DFT results

mTASK gives the (100) surface of KBiO2 (C2/c) (9.6 Å film) an electron affinity of 1.43 eV.